First-principles data

the gas-phase reaction LaCp3(PMe3) → LaCp3 + PMe3 / r2SCAN-D4//PBE0-D3(BJ) (remark: not checked against measurements) / bond dissociation enthalpy at 298 K 85.0 kJ/mol
the gas-phase reaction CHI3 → CHI2 + I / r2SCAN-D4//PBE0-D3(BJ) / bond dissociation enthalpy at 298 K 164.0 kJ/mol
gas-phase reaction Ti(NMe2)3(O2CH) → Ti(NMe2)3 + O2CH / r2SCAN-D4//PBE0-D3(BJ) (remark: not checked against measurements) / bond dissociation enthalpy at 298 K 464.5 kJ/mol
gas-phase reaction ZrMeCl3 → ZrCl3 + Me / ωB97M-V//PBE0-D3(BJ) (remark: not checked against measurements) / bond dissociation enthalpy at 298 K 293.9 kJ/mol / Gibbs energy of reaction at 298 K and 1 bar 250 kJ/mol / Gibbs energy of reaction at 500 K and 1 bar 220 kJ/mol / Gibbs energy of reaction at 700 K and 1 bar 191 kJ/mol
the gas-phase reaction ZrEt(OMe)3 → Zr(OMe)3 + Et / r2SCAN-D4//PBE0-D3(BJ) (remark: not checked against measurements) / bond dissociation enthalpy at 298 K 250.1 kJ/mol
gas-phase reaction V(NtBu)F3 → V(NtBu)F2 + F / ωB97M(2)//PBE0-D3(BJ) / bond dissociation enthalpy at 298 K 516.2 kJ/mol
the gas-phase reaction AsH2(iPr) → AsH2 + iPr / ωB97M-V//PBE0-D3(BJ) / bond dissociation enthalpy at 298 K 240.5 kJ/mol / Gibbs energy of reaction at 298 K and 1 bar 188 kJ/mol / Gibbs energy of reaction at 500 K and 1 bar 153 kJ/mol / Gibbs energy of reaction at 700 K and 1 bar 119 kJ/mol
gas-phase reaction ZrBr(OMe)3 → ZrBr(OMe)2 + OMe / r2SCAN-D4//PBE0-D3(BJ) (remark: not checked against measurements) / bond dissociation enthalpy at 298 K 450.9 kJ/mol
gas-phase reaction HfCl3 → HfCl2 + Cl / CCSD(T)//PBE0-D3(BJ) (remark: not checked against measurements) / bond dissociation enthalpy at 298 K 487.8 kJ/mol
gas-phase reaction CI → C + I / r2SCAN-D4//PBE0-D3(BJ) / bond dissociation enthalpy at 298 K 283.4 kJ/mol
the gas-phase reaction Ti(NMe2)4(NMe3) → Ti(NMe2)4 + NMe3 / ωB97M(2)//PBE0-D3(BJ) (remark: not checked against measurements; a ligand is only loosely held) / bond dissociation enthalpy at 298 K 16.5 kJ/mol
gas-phase reaction Si(iPr)(NMe2)3 → Si(NMe2)3 + iPr / CCSD(T)//PBE0-D3(BJ) / bond dissociation enthalpy at 298 K 357.5 kJ/mol